Computed values

Crystal & Symmetry & System & Functional & Remark & Result \\
\hline
Pd$_{7}$Se$_{2}$(10$\bar{2}$) surface & P2$_{1}$/c & slab: large & RPBE & - & adsorption energy of S by RPBE -0.67 eV \\
L10 MnPd(101) surface & - & slab: large & RPBE & - & adsorption energy of S by RPBE -1.64 eV \\
Pt$_{5}$Se$_{4}$(10$\bar{2}$) surface & P2$_{1}$/c & slab: large & RPBE & - & adsorption energy of S by RPBE -0.04 eV \\
Ge$_{2}$LaMn$_{2}$(001) surface & I4/mmm & slab: large & RPBE & - & adsorption energy of S by RPBE -2.01 eV \\
AlPd$_{4}$Si & Pmc2$_{1}$ & slab: large & RPBE & −0.80 eV on another face & adsorption energy of S by RPBE -1.307 eV \\
Hf$_{5}$NiSn$_{3}$(11$\bar{2}$2) surface & P6$_{3}$/mcm & slab: large & RPBE & - & adsorption energy of S by RPBE -3.103 eV \\
CuGa$_{3}$Y(112) surface & I$\bar{4}$m2 & - & RPBE & - & adsorption energy of S by RPBE -1.34 eV \\
Tb3Co2Ge4 & C2/m & (001) surface & RPBE & - & adsorption energy of S by RPBE -2.59 eV \\
CoFe$_{7}$(110) surface & Im$\bar{3}$m & slab: large & RPBE & - & adsorption energy of S by RPBE -2.17 eV \\
ε-Cu$_{3}$Sb(001) surface & - & - & RPBE & - & adsorption energy of S by RPBE -0.62 eV \\
Ni$_{3}$TmZn$_{9}$(021) surface & C2/m & slab: large & RPBE & relaxed again to a volume 8% larger than its try's & adsorption energy of S by RPBE -2.27 eV \\
Ba4Ir2O9 & P321 & (0001) surface, slab: large & RPBE & - & adsorption energy of S by RPBE -0.69 eV; adsorption energy of H less that of S by RPBE -0.19 eV \\
Mn11Pb8 & Pnma & (001) surface & RPBE & - & adsorption energy of S by RPBE -1.93 eV \\
AuCu II(1110) surface & - & slab: large & RPBE & - & adsorption energy of S by RPBE -0.55 eV \\
Ca$_{3}$Pt$_{4}$Y & I4/mmm & - & RPBE & −2.25 eV on another face & adsorption energy of S by RPBE -1.84 eV \\
Mn11Ge8 & Pnma & (001) surface & RPBE & - & adsorption energy of S by RPBE -1.70 eV \\